First-principles data

According to r2SCAN, Y3NS2 in P-3m1 has a shear modulus of 71.7 GPa, a Young's modulus of 178 GPa, a Poisson ratio of 0.24, a density of 5.08 g/cm³, a hydrostatic bulk modulus of 115 GPa and a universal anisotropy index of 0.56.

At the r²SCAN+rVV10 level, RaSrBiI in R3m shows an energy above hull of 27 meV/atom, a cohesive energy of 3.36 eV/atom, a density of 5.97 g/cm³ and a formation energy with spin-orbit coupling of -1.446 eV/atom.

According to r2SCAN, RaPaO2N in P4/mmm has a hole mass (in the ab plane) of 3.4 m_e and a hole mass (along c) of 0.38 m_e.

At the r²SCAN+rVV10 level, thorium monoselenide in Fm-3m shows a wavelength (dip in reflectance) of 440 nm and a reflectance (dip in reflectance) of 20 %.

According to r2SCAN, SrRhZn3 in C2/m has a states at the Fermi level per eV per atom of its element (Sr 4d) of 0.46, a states at the Fermi level per eV per atom of its element (Rh 4d) of 0.49 and a states at the Fermi level per eV per atom of its element (Zn 3d) of 0.010.

According to r²SCAN+rVV10, Al2Se5 in C2/m has a hole mass (along b) of 0.58 m_e, a hole mass (at 5° from the normal to the ab plane) of 0.84 m_e and a hole mass (at 5° from a) of 2.0 m_e.

At the r²SCAN+rVV10 level, BiPtTe in Pmn21 shows an electrons per atom (filled shells, Te 5s) of 1.9, a band centre from the Fermi level (filled shells, Te 5s) of -12.11 eV, an electrons per atom (filled shells, Te 5p) of 4.2 and a band centre from the Fermi level (filled shells, Te 5p) of -3.95 eV.

At the r2SCAN level, SrHf7O15 in P1 shows an electron effective mass of 5.90 electron masses.

At the r²SCAN+rVV10 level, La3IrS2 in Immm shows an elastic constant (C44) of 29.2 GPa, an elastic constant (C55) of 43.3 GPa and an elastic constant (C66) of 30.9 GPa.

According to r2SCAN, tetragonal pentatantalum trisilicide has a mean Bader basin volume (Ta) of 15.3 Å³ and a mean Bader basin volume (Si) of 16.5 Å³.

According to HSE06, Rb2CdZn3F12 in R-3m has a sizes of the largest moments within atomic spheres (Zn) of 0.19 μB and a sizes of the largest moments within atomic spheres (F) of 0.13 μB.

At the r²SCAN+rVV10 level, C15H17N3O3 in P-1 shows a mean Bader charge (C) of 0.42 e, a mean Bader charge (H) of 0.08 e, a mean Bader charge (O) of -1.18 e and a mean Bader charge (N) of -1.33 e.

At the r²SCAN+rVV10 level, FrPrTe2 in R-3m shows a distance to the next valence band of 0.00 eV.

According to r2SCAN, Mg9InSn2 in P4/mmm has a plasma frequency of 6.43 eV, a rms Fermi velocity of 10.2 ×10⁵ m/s, a resistivity times mean free path of 12.7 ×10⁻¹⁶ Ω m², a lowest plasma frequency of 6.09 eV, a highest plasma frequency of 6.60 eV and a resistivity times mean free path along best axis of 12.1 ×10⁻¹⁶ Ω m².

At the HSE06 level, Hg3Se2F2 in I213 shows a calculated band gap of 2.63 eV.

At the r2SCAN level, Sr2Rh2Sb in C2/c shows a width of hyperbolic range of 0.00 eV and a mean interband ε2 from 800 to 2500 nm of 29.

According to r2SCAN, CuAl in P21/m has a calculated band gap of 0.00 eV. Experimentally, CuAl (C2/m) has a band gap of 0 eV (metallic, no gap).

According to r2SCAN, Ca2LaAlO in P4/mmm has a mean Bader basin volume (Ca) of 15.1 Å³, a mean Bader basin volume (La) of 25.9 Å³, a mean Bader basin volume (Al) of 47.0 Å³ and a mean Bader basin volume (O) of 15.0 Å³.

According to r²SCAN+rVV10, C5H4O3 in P212121 has an electron density of states mass of 7.5 m_e, an effective density of conduction states at 300 K of 5.1e+20 per cm³, a distance to the next conduction band of 0.00 eV, a hole mass of 5.7 m_e, a hole density of states mass of 9.2 m_e and an effective density of valence states at 300 K of 7e+20 per cm³.

According to r2SCAN, CsTlPdF6 in Imma has a formation energy of -2.01 eV per atom.

At the r2SCAN level, barium tetrafluorobromate in I-4 shows a bulk over shear modulus of 3.28, a longitudinal sound speed of 2.69 km/s, a transverse sound speed of 1.25 km/s, a mean sound speed of 1.41 km/s, a Debye temperature of 163 K and a minimum lattice thermal conductivity of 0.44 W/(m K).

According to r²SCAN+U+rVV10, HgMn4Br8 in R-3m has a hole mass (in the ab plane) of 2.4 m_e and a hole mass (along c) of 0.73 m_e.

According to r²SCAN+rVV10, La6RhTe2 in P-62m has a nearest neighbours (La–Rh) of 2.93 Å and a nearest neighbours (La–Te) of 3.34 Å.

According to r2SCAN, CaLaPd2P2 in P-3m1 has a shear modulus of 43.0 GPa, a Young's modulus of 112 GPa, a Poisson ratio of 0.30, a density of 6.14 g/cm³, a hydrostatic bulk modulus of 90.7 GPa and a universal anisotropy index of 0.55.